First-principles data

* Li$_{2}$RhGa (F$\bar{4}$3m, cubic), (001) surface orientation, [110] transport direction, no grain boundaries, purely diffuse surface scattering: r2SCAN + a Boltzmann size-effect model (remark: not checked against measurements; its bulk resistivity comes from a calculation that missed its lab check) 295 K resistivity of a square nanowire, 5 nm × 5 nm cross-section 25.4 micro-ohm cm, 295 K resistivity of a square nanowire, 10 nm × 10 nm cross-section 16.8 micro-ohm cm, 295 K resistivity of a square nanowire, 20 nm × 20 nm cross-section 12.3 micro-ohm cm
* D019 Al$_{3}$Y (P6$_{3}$/mmc, hexagonal), (11$\bar{2}$0) single crystal, in-plane transport perpendicular to [0001], fully diffuse surface scattering (p = 0): r2SCAN + a Boltzmann size-effect model (remark: not checked against measurements; its bulk resistivity comes from a calculation that missed its lab check) 295 K resistivity of a square nanowire, 5 nm × 5 nm cross-section 83.1 micro-ohm cm, 295 K resistivity of a square nanowire, 10 nm × 10 nm cross-section 52.0 micro-ohm cm, 295 K resistivity of a square nanowire, 20 nm × 20 nm cross-section 36.6 micro-ohm cm
* tetragonal Mo5Si3 (I4/mcm), (110) top surface, current along [001], single crystal with fully diffuse surfaces: r2SCAN + a Boltzmann size-effect model (remark: not checked against measurements; its bulk resistivity comes from a calculation that missed its lab check) 295 K resistivity of a square nanowire, 5 nm × 5 nm cross-section 81.5 micro-ohm cm, 295 K resistivity of a square nanowire, 10 nm × 10 nm cross-section 64.1 micro-ohm cm, 295 K resistivity of a square nanowire, 20 nm × 20 nm cross-section 55.7 micro-ohm cm
* body-centered cubic elemental lithium, (111) single crystal, in-plane transport perpendicular to [10$\bar{1}$], fully diffuse surface scattering (p = 0): r2SCAN + a Boltzmann size-effect model (remark: not checked against measurements) 295 K resistivity of a square nanowire, 5 nm × 5 nm cross-section 31.0 micro-ohm cm, 295 K resistivity of a square nanowire, 10 nm × 10 nm cross-section 21.0 micro-ohm cm, 295 K resistivity of a square nanowire, 20 nm × 20 nm cross-section 15.5 micro-ohm cm
* ScCu$_{2}$Si$_{2}$ (I4/mmm, tetragonal), (111) surface orientation, [1$\bar{1}$0] transport direction, no grain boundaries, purely diffuse surface scattering: r2SCAN + a Boltzmann size-effect model (remark: not checked against measurements; its bulk resistivity comes from a calculation that missed its lab check) 295 K resistivity of a square nanowire, 5 nm × 5 nm cross-section 35.9 micro-ohm cm, 295 K resistivity of a square nanowire, 10 nm × 10 nm cross-section 22.7 micro-ohm cm, 295 K resistivity of a square nanowire, 20 nm × 20 nm cross-section 15.9 micro-ohm cm
* beta-PdZn (P4/mmm, tetragonal), (111) single crystal, in-plane transport perpendicular to [1$\bar{1}$0], fully diffuse surface scattering (p = 0): r2SCAN + a Boltzmann size-effect model (remark: not checked against measurements; its bulk resistivity comes from a calculation that missed its lab check) 295 K resistivity of a square nanowire, 5 nm × 5 nm cross-section 15.1 micro-ohm cm, 295 K resistivity of a square nanowire, 10 nm × 10 nm cross-section 9.66 micro-ohm cm, 295 K resistivity of a square nanowire, 20 nm × 20 nm cross-section 6.64 micro-ohm cm
* LiAg$_{2}$Al (Fm$\bar{3}$m, cubic), orientation-averaged, single crystal, diffuse surface scattering (p = 0): r2SCAN + a Boltzmann size-effect model (remark: not checked against measurements; its bulk resistivity comes from a calculation that missed its lab check) 295 K resistivity of a square nanowire, 5 nm × 5 nm cross-section 21.7 micro-ohm cm, 295 K resistivity of a square nanowire, 10 nm × 10 nm cross-section 13.2 micro-ohm cm, 295 K resistivity of a square nanowire, 20 nm × 20 nm cross-section 8.87 micro-ohm cm, 295 K resistivity of a square nanowire, 50 nm × 50 nm cross-section 6.27 micro-ohm cm
* hcp elemental magnesium, (0001) surface orientation, [11$\bar{2}$0] transport direction, no grain boundaries, purely diffuse surface scattering: r2SCAN + a Boltzmann size-effect model (remark: not checked against measurements) 295 K resistivity of a square nanowire, 5 nm × 5 nm cross-section 20.5 micro-ohm cm, 295 K resistivity of a square nanowire, 10 nm × 10 nm cross-section 12.7 micro-ohm cm, 295 K resistivity of a square nanowire, 20 nm × 20 nm cross-section 8.64 micro-ohm cm
* MgAu$_{2}$Ga (P6$_{3}$/mmc, hexagonal), orientation-averaged, single crystal, diffuse surface scattering (p = 0): RPBE + a Boltzmann size-effect model (remark: not checked against measurements; its bulk resistivity comes from a calculation that missed its lab check) 295 K resistivity of a square nanowire, 5 nm × 5 nm cross-section 54.3 micro-ohm cm, 295 K resistivity of a square nanowire, 10 nm × 10 nm cross-section 34.8 micro-ohm cm, 295 K resistivity of a square nanowire, 20 nm × 20 nm cross-section 24.8 micro-ohm cm, 295 K resistivity of a square nanowire, 50 nm × 50 nm cross-section 18.9 micro-ohm cm
* Ni3Sn-type MoRh$_{3}$, orientation-averaged, single crystal, diffuse surface scattering (p = 0): r2SCAN + SOC + a Boltzmann size-effect model (remark: not checked against measurements; its bulk resistivity comes from a calculation that missed its lab check) 295 K resistivity of a square nanowire, 5 nm × 5 nm cross-section 40.7 micro-ohm cm, 295 K resistivity of a square nanowire, 10 nm × 10 nm cross-section 30.6 micro-ohm cm, 295 K resistivity of a square nanowire, 20 nm × 20 nm cross-section 25.4 micro-ohm cm, 295 K resistivity of a square nanowire, 50 nm × 50 nm cross-section 22.4 micro-ohm cm
* ZrSi2 (Cmcm), (100) top surface, current along [001], single crystal with fully diffuse surfaces: r2SCAN + a Boltzmann size-effect model (remark: not checked against measurements; its bulk resistivity comes from a calculation that missed its lab check) 295 K resistivity of a square nanowire, 5 nm × 5 nm cross-section 43.5 micro-ohm cm, 295 K resistivity of a square nanowire, 10 nm × 10 nm cross-section 27.9 micro-ohm cm, 295 K resistivity of a square nanowire, 20 nm × 20 nm cross-section 19.9 micro-ohm cm
* tin monophosphide (I4mm, tetragonal), (101) surface orientation, [010] transport direction, no grain boundaries, purely diffuse surface scattering: r2SCAN + a Boltzmann size-effect model (remark: not checked against measurements; its bulk resistivity comes from a calculation that missed its lab check) 295 K resistivity of a square nanowire, 5 nm × 5 nm cross-section 23.9 micro-ohm cm, 295 K resistivity of a square nanowire, 10 nm × 10 nm cross-section 15.0 micro-ohm cm, 295 K resistivity of a square nanowire, 20 nm × 20 nm cross-section 10.3 micro-ohm cm
* PdIn (Pm$\bar{3}$m, cubic), (111) surface orientation, [10$\bar{1}$] transport direction, no grain boundaries, purely diffuse surface scattering: r2SCAN + a Boltzmann size-effect model (remark: not checked against measurements; its bulk resistivity comes from a calculation that missed its lab check) 295 K resistivity of a square nanowire, 5 nm × 5 nm cross-section 29.7 micro-ohm cm, 295 K resistivity of a square nanowire, 10 nm × 10 nm cross-section 19.6 micro-ohm cm, 295 K resistivity of a square nanowire, 20 nm × 20 nm cross-section 14.7 micro-ohm cm
* delta-Ni$_{5}$Ga$_{3}$, upper face (011), I along [100], single grain, diffuse surfaces (p = 0), lattice parameters with a less than b: r2SCAN + a Boltzmann size-effect model (remark: not checked against measurements; its bulk resistivity comes from a calculation that missed its lab check) 295 K resistivity of a square nanowire, 5 nm × 5 nm cross-section 36.3 micro-ohm cm, 295 K resistivity of a square nanowire, 10 nm × 10 nm cross-section 23.8 micro-ohm cm, 295 K resistivity of a square nanowire, 20 nm × 20 nm cross-section 17.4 micro-ohm cm
* Sc$_{2}$RuIn (P4/mmm, tetragonal), (001) single crystal, in-plane transport perpendicular to [100], fully diffuse surface scattering (p = 0): r2SCAN + a Boltzmann size-effect model (remark: not checked against measurements; its bulk resistivity comes from a calculation that missed its lab check) 295 K resistivity of a square nanowire, 5 nm × 5 nm cross-section 36.8 micro-ohm cm, 295 K resistivity of a square nanowire, 10 nm × 10 nm cross-section 28.3 micro-ohm cm, 295 K resistivity of a square nanowire, 20 nm × 20 nm cross-section 23.4 micro-ohm cm
* TaPd$_{2}$ (Immm, orthorhombic), orientation-averaged, single crystal, diffuse surface scattering (p = 0): RPBE + a Boltzmann size-effect model (remark: not checked against measurements; its bulk resistivity comes from a calculation that missed its lab check) 295 K resistivity of a square nanowire, 5 nm × 5 nm cross-section 46.2 micro-ohm cm, 295 K resistivity of a square nanowire, 10 nm × 10 nm cross-section 32.7 micro-ohm cm, 295 K resistivity of a square nanowire, 20 nm × 20 nm cross-section 25.7 micro-ohm cm, 295 K resistivity of a square nanowire, 50 nm × 50 nm cross-section 21.6 micro-ohm cm
* Li$_{2}$MgIn (Fm$\bar{3}$m, cubic), (110) surface orientation, [1$\bar{1}$0] transport direction, no grain boundaries, purely diffuse surface scattering: r2SCAN + a Boltzmann size-effect model (remark: not checked against measurements; its bulk resistivity comes from a calculation that missed its lab check) 295 K resistivity of a square nanowire, 5 nm × 5 nm cross-section 33.2 micro-ohm cm, 295 K resistivity of a square nanowire, 10 nm × 10 nm cross-section 20.8 micro-ohm cm, 295 K resistivity of a square nanowire, 20 nm × 20 nm cross-section 14.5 micro-ohm cm
* L12 TaRh$_{3}$, orientation-averaged, single crystal, diffuse surface scattering (p = 0): r2SCAN + a Boltzmann size-effect model (remark: not checked against measurements; its bulk resistivity comes from a calculation that missed its lab check) 295 K resistivity of a square nanowire, 5 nm × 5 nm cross-section 28.2 micro-ohm cm, 295 K resistivity of a square nanowire, 10 nm × 10 nm cross-section 18.4 micro-ohm cm, 295 K resistivity of a square nanowire, 20 nm × 20 nm cross-section 13.3 micro-ohm cm, 295 K resistivity of a square nanowire, 50 nm × 50 nm cross-section 10.2 micro-ohm cm
* LiRuGa$_{2}$ (Fm$\bar{3}$m, cubic), orientation-averaged, single crystal, diffuse surface scattering (p = 0): r2SCAN + SOC + a Boltzmann size-effect model (remark: not checked against measurements; its bulk resistivity comes from a calculation that missed its lab check) 295 K resistivity of a square nanowire, 5 nm × 5 nm cross-section 40.7 micro-ohm cm, 295 K resistivity of a square nanowire, 10 nm × 10 nm cross-section 31.9 micro-ohm cm, 295 K resistivity of a square nanowire, 20 nm × 20 nm cross-section 27.7 micro-ohm cm, 295 K resistivity of a square nanowire, 50 nm × 50 nm cross-section 25.3 micro-ohm cm
* Au$_{2}$Be (I4/mmm, tetragonal), orientation-averaged, single crystal, diffuse surface scattering (p = 0): r2SCAN + SOC + a Boltzmann size-effect model (remark: not checked against measurements; its bulk resistivity comes from a calculation that missed its lab check) 295 K resistivity of a square nanowire, 5 nm × 5 nm cross-section 27.5 micro-ohm cm, 295 K resistivity of a square nanowire, 10 nm × 10 nm cross-section 18.5 micro-ohm cm, 295 K resistivity of a square nanowire, 20 nm × 20 nm cross-section 13.9 micro-ohm cm, 295 K resistivity of a square nanowire, 50 nm × 50 nm cross-section 11.3 micro-ohm cm
* B1 columbium carbide, (110) surface orientation, [1$\bar{1}$0] transport direction, no grain boundaries, purely diffuse surface scattering: r2SCAN + a Boltzmann size-effect model (remark: not checked against measurements; its bulk resistivity comes from a calculation that missed its lab check) 295 K resistivity of a square nanowire, 5 nm × 5 nm cross-section 38.2 micro-ohm cm, 295 K resistivity of a square nanowire, 10 nm × 10 nm cross-section 30.9 micro-ohm cm, 295 K resistivity of a square nanowire, 20 nm × 20 nm cross-section 27.6 micro-ohm cm
* LuNi2Si2 (I4/mmm), (100) top surface, current along [010], single crystal with fully diffuse surfaces: r2SCAN + a Boltzmann size-effect model (remark: not checked against measurements; its bulk resistivity comes from a calculation that missed its lab check) 295 K resistivity of a square nanowire, 5 nm × 5 nm cross-section 47.2 micro-ohm cm, 295 K resistivity of a square nanowire, 10 nm × 10 nm cross-section 33.6 micro-ohm cm, 295 K resistivity of a square nanowire, 20 nm × 20 nm cross-section 26.8 micro-ohm cm
* CsCl-type MgRh (Pm$\bar{3}$m, cubic), orientation-averaged, single crystal, diffuse surface scattering (p = 0): RPBE + a Boltzmann size-effect model (remark: not checked against measurements; its bulk resistivity comes from a calculation that missed its lab check) 295 K resistivity of a square nanowire, 5 nm × 5 nm cross-section 20.9 micro-ohm cm, 295 K resistivity of a square nanowire, 10 nm × 10 nm cross-section 12.9 micro-ohm cm, 295 K resistivity of a square nanowire, 20 nm × 20 nm cross-section 8.84 micro-ohm cm, 295 K resistivity of a square nanowire, 50 nm × 50 nm cross-section 6.42 micro-ohm cm
* Heusler Ru$_{2}$NbAl, (111) single crystal, in-plane transport perpendicular to [10$\bar{1}$], fully diffuse surface scattering (p = 0): r2SCAN + a Boltzmann size-effect model (remark: not checked against measurements; its bulk resistivity comes from a calculation that missed its lab check; it has a gap in HSE06, so may be no metal) 295 K resistivity of a square nanowire, 5 nm × 5 nm cross-section 509 micro-ohm cm, 295 K resistivity of a square nanowire, 10 nm × 10 nm cross-section 283 micro-ohm cm, 295 K resistivity of a square nanowire, 20 nm × 20 nm cross-section 167 micro-ohm cm
* L10 PtCd, (111) single crystal, in-plane transport perpendicular to [1$\bar{1}$0], fully diffuse surface scattering (p = 0): r2SCAN + a Boltzmann size-effect model (remark: not checked against measurements; its bulk resistivity comes from a calculation that missed its lab check) 295 K resistivity of a square nanowire, 5 nm × 5 nm cross-section 17.6 micro-ohm cm, 295 K resistivity of a square nanowire, 10 nm × 10 nm cross-section 10.6 micro-ohm cm, 295 K resistivity of a square nanowire, 20 nm × 20 nm cross-section 6.98 micro-ohm cm
* ScRu$_{2}$ (P6$_{3}$/mmc, hexagonal), orientation-averaged, single crystal, diffuse surface scattering (p = 0): PBEsol + a Boltzmann size-effect model (remark: not checked against measurements; its bulk resistivity comes from a calculation that missed its lab check) 295 K resistivity of a square nanowire, 5 nm × 5 nm cross-section 81.3 micro-ohm cm, 295 K resistivity of a square nanowire, 10 nm × 10 nm cross-section 69.6 micro-ohm cm, 295 K resistivity of a square nanowire, 20 nm × 20 nm cross-section 64.0 micro-ohm cm, 295 K resistivity of a square nanowire, 50 nm × 50 nm cross-section 60.8 micro-ohm cm
* B19 MoIr (Pmma), (111) top surface, current along [1-10], single crystal with fully diffuse surfaces: r2SCAN + a Boltzmann size-effect model (remark: not checked against measurements; its bulk resistivity comes from a calculation that missed its lab check; the phonons aren't converged) 295 K resistivity of a square nanowire, 5 nm × 5 nm cross-section 24.7 micro-ohm cm, 295 K resistivity of a square nanowire, 10 nm × 10 nm cross-section 18.0 micro-ohm cm, 295 K resistivity of a square nanowire, 20 nm × 20 nm cross-section 14.5 micro-ohm cm
* V$_{3}$B$_{4}$ (Immm, orthorhombic), (001) surface orientation, [100] transport direction, no grain boundaries, purely diffuse surface scattering: r2SCAN + a Boltzmann size-effect model (remark: not checked against measurements; its bulk resistivity comes from a calculation that missed its lab check) 295 K resistivity of a square nanowire, 5 nm × 5 nm cross-section 24.2 micro-ohm cm, 295 K resistivity of a square nanowire, 10 nm × 10 nm cross-section 16.1 micro-ohm cm, 295 K resistivity of a square nanowire, 20 nm × 20 nm cross-section 12.1 micro-ohm cm
* B2 ScAg (Pm$\bar{3}$m, cubic), (111) surface orientation, [10$\bar{1}$] transport direction, no grain boundaries, purely diffuse surface scattering: r2SCAN + a Boltzmann size-effect model (remark: not checked against measurements; its bulk resistivity comes from a calculation that missed its lab check) 295 K resistivity of a square nanowire, 5 nm × 5 nm cross-section 40.5 micro-ohm cm, 295 K resistivity of a square nanowire, 10 nm × 10 nm cross-section 29.3 micro-ohm cm, 295 K resistivity of a square nanowire, 20 nm × 20 nm cross-section 23.9 micro-ohm cm
* CaCu$_{5}$ (P6/mmm, hexagonal), (11$\bar{2}$0) surface orientation, [0001] transport direction, no grain boundaries, purely diffuse surface scattering: r2SCAN + a Boltzmann size-effect model (remark: not checked against measurements; its bulk resistivity comes from a calculation that missed its lab check) 295 K resistivity of a square nanowire, 5 nm × 5 nm cross-section 14.2 micro-ohm cm, 295 K resistivity of a square nanowire, 10 nm × 10 nm cross-section 8.82 micro-ohm cm, 295 K resistivity of a square nanowire, 20 nm × 20 nm cross-section 6.19 micro-ohm cm
* β-ZrSi (Cmcm), (110) top surface, current in that plane and perpendicular to [001], single crystal with fully diffuse surfaces: r2SCAN + a Boltzmann size-effect model (remark: not checked against measurements; its bulk resistivity comes from a calculation that missed its lab check) 295 K resistivity of a square nanowire, 5 nm × 5 nm cross-section 55.8 micro-ohm cm, 295 K resistivity of a square nanowire, 10 nm × 10 nm cross-section 35.1 micro-ohm cm, 295 K resistivity of a square nanowire, 20 nm × 20 nm cross-section 24.4 micro-ohm cm
* Cu$_{3}$Sn (P6$_{3}$/mmc, hexagonal), (10$\bar{1}$1) surface orientation, [$\bar{1}$2$\bar{1}$0] transport direction, no grain boundaries, purely diffuse surface scattering: r2SCAN + a Boltzmann size-effect model (remark: not checked against measurements; its bulk resistivity comes from a calculation that missed its lab check) 295 K resistivity of a square nanowire, 5 nm × 5 nm cross-section 23.2 micro-ohm cm, 295 K resistivity of a square nanowire, 10 nm × 10 nm cross-section 15.7 micro-ohm cm, 295 K resistivity of a square nanowire, 20 nm × 20 nm cross-section 11.7 micro-ohm cm